Calculated properties

According to r²SCAN on r²SCAN+rVV10 geometries, an unsupported 6-cation-layer HfO2 (001) slab cleaved from the tetragonal P42/nmc phase (1 O replaced with 1 NH per face per 25 Å² surface unit cell, indices based on a 3.6 × 3.6 × 5.2 Å unit cell) (remark: not checked against measurements) has an E_rel of the parent crystal (reference: bulk monoclinic P21/c) of 147.5 meV per cation.
According to PBEsol on r²SCAN+rVV10 geometries, a free-standing (100) film of 2 cation layers cut from non-polar orthorhombic (Pbcn) Hf0.5Zr0.5O2 (indexed on a 4.9 × 5.7 × 5.2 Å cell, Hf and Zr in alternate planes, bare) (remark: not checked against measurements) has an E_rel of the parent crystal (reference: bulk monoclinic P21/c) of 146.2 meV per cation.
According to r²SCAN on r²SCAN+rVV10 geometries, a vacuum-separated ZrO2 (011) slab containing 5 cation planes and constructed from the nonpolar orthorhombic structure (space group Pbcn) (Miller indices referred to a 5.0 × 5.6 × 5.2 Å cell, clean surface) (remark: not checked against measurements) has an E_rel of the parent crystal (reference: bulk monoclinic P21/c) of 125.9 meV per cation.